First-principles data

rev-vdW-DF2 run on SiHCl2 adsorbed on Si-terminated Mo3Si(110) precovered with 7.4 Br per nm², 1.35 nm² cell (remark: an adsorbed state may be short-lived) finished: Bader charge on the adsorbate (net) = -0.28 e, work function shift upon adsorption = 0.32 eV, largest harmonic frequency of the adsorbed species = 2173 cm-1
rev-vdW-DF2 run on SiH2I adsorbed on Si-terminated CoSi2(111) precovered with 2.7 Me-amd per nm², 1.49 nm² cell, Me-amd: N,N'-dimethylacetamidinate (remark: an adsorbed state may be short-lived; the layer has a lower arrangement that the search missed) finished: Bader charge on the adsorbate (net) = -0.26 e, work function shift upon adsorption = 0.62 eV, largest harmonic frequency of the adsorbed species = 2057 cm-1
r2SCAN+rVV10 run on NH2 adsorbed on bare TiC(100), coverage 0.82 per nm², intact finished: Bader charge on the adsorbate (net, positive for electron loss) = -0.39 e, Δφ upon adsorption = -0.50 eV, unsigned net spin moment of the adsorbate by Hirshfeld population analysis = 0.00 Bohr magnetons
rev-vdW-DF2 run on CH2OH(ads) on Mo(110) with an initial EtCp coverage of 2.3 per nm², surface cell area 1.75 nm² finished: Bader charge on the adsorbate (net) = -0.56 e, work function shift upon adsorption = -0.01 eV, largest harmonic frequency of the adsorbed species = 3546 cm-1
rev-vdW-DF2 run on adsorbed AlH(CH3)2 on RhAl(110) (mixed Al/Rh termination, PF3 precoverage 3.0 nm⁻²), surface cell area 1.01 nm² finished: Bader charge on the adsorbate (net) = 0.36 e, work function shift upon adsorption = -0.03 eV, largest harmonic frequency of the adsorbed species = 3018 cm-1
rev-vdW-DF2 run on COOH(ads) on Cl-precovered Rh(211) with an Cl areal density of 5.6 × 10^14 cm⁻², surface cell area 1.07 nm² (remark: the layer rearranges into a higher form than its reference, and a lower one may exist) finished: Bader charge on the adsorbate (net) = -0.20 e, work function shift upon adsorption = 0.18 eV, largest harmonic frequency of the adsorbed species = 3471 cm-1
rev-vdW-DF2 run on CH2CH2OH adsorbate on Ru(0001) precovered with acetylacetonate (acac) at an areal density of 2.5 nm⁻², 1.59 nm² cell, acac: acetylacetonate finished: Bader charge on the adsorbate (net) = -0.27 e, work function shift upon adsorption = -0.19 eV, largest harmonic frequency of the adsorbed species = 2976 cm-1
rev-vdW-DF2 run on adsorbed AlH(CH3)2 on Al3Sc(111) (mixed Al/Sc termination, N(CH3)2 precoverage 4.3 nm⁻²), surface cell area 1.16 nm² finished: Bader charge on the adsorbate (net) = 0.02 e, work function shift upon adsorption = 0.42 eV, largest harmonic frequency of the adsorbed species = 3056 cm-1
rev-vdW-DF2 run on WO2F2* on Si-terminated tetragonal WSi2(112) with O* preadsorbed at 4.8 nm⁻², surface cell area 1.24 nm² (remark: the surface itself rearranges) finished: Bader charge on the adsorbate (net) = -2.12 e, work function shift upon adsorption = 0.18 eV, largest harmonic frequency of the adsorbed species = 735 cm-1
rev-vdW-DF2 run on H2 adsorbed on Ni-terminated δ-Ni2Si(100) (axes b < a < c) precovered with 5.7 Cl per nm², surface cell area 1.05 nm² finished: Bader charge on the adsorbate (net) = 0.01 e, work function shift upon adsorption = -0.23 eV, largest harmonic frequency of the adsorbed species = 3064 cm-1
r2SCAN+rVV10 run on CO on bare Si(111)-(2×2) featuring adatoms and rest atoms, non-dissociative adsorption, θ = 0.65 nm⁻² (remark: at best metastable, as a reacted form is lower in r2SCAN+rVV10) finished: Bader charge on the adsorbate (net, positive for electron loss) = -0.42 e, E_vac(after adsorption) − E_vac(before adsorption) = -0.30 eV
rev-vdW-DF2 run on SiH3Cl adsorbed on Si-terminated C54-TiSi2(111) precovered with 15.4 F per nm², 1.36 nm² cell (remark: the surface itself rearranges; the layer rearranges into a lower form than its reference; the layer has a lower arrangement that the search missed; may include a further rebuilding of the surface) finished: Bader charge on the adsorbate (net) = 0.03 e, work function shift upon adsorption = -0.03 eV, largest harmonic frequency of the adsorbed species = 2206 cm-1
rev-vdW-DF2 run on CC(O)CHC(CF2)O adsorbed on Al/Cu-terminated η2-CuAl(001) (axes b < c < a) finished: Bader charge on the adsorbate (net) = -3.52 e, ΔΦ upon adsorption (1 adsorbate per 1.23 nm²) = 0.71 eV, largest harmonic frequency of the adsorbed species = 3098 cm-1
rev-vdW-DF2 run on SiH2I2/RhSi(011) (MnP-type, b < a < c setting, Si-terminated) with 8.8 Cl/nm² preadsorbed, surface cell area 1.58 nm² finished: Bader charge on the adsorbate (net) = 0.60 e, work function shift upon adsorption = -0.48 eV, largest harmonic frequency of the adsorbed species = 1654 cm-1
rev-vdW-DF2 run on adsorbed OCFO on Ir(100) finished: Bader charge on the adsorbate (net) = -0.53 e, ΔΦ upon adsorption (1 adsorbate per 1.19 nm²) = 0.03 eV, largest harmonic frequency of the adsorbed species = 1549 cm-1
rev-vdW-DF2 run on SiH3N(CH3)2* on NiSi2(111) (Si-terminated) with 15.6 Ni per nm² pre-adsorbed, surface cell area 1.15 nm² finished: Bader charge on the adsorbate (net) = -0.01 e, work function shift upon adsorption = -0.55 eV, largest harmonic frequency of the adsorbed species = 3019 cm-1